{"formula": "NbP", "sg": "Cmcm", "lab value": "NbP (β, I41md): density 6.48 g/cm³", "xc": "GGA-PBEsol", "crystallographic density Dx [g/cc]": 6.890, "average nearest-neighbor distance [Å]": 2.480, "unit-cell parameter a [Å]": 3.157, "b [Å]": 8.853, "c [Å]": 4.273, "mean P-site bond distance (CN = 2) [Å]": 2.493}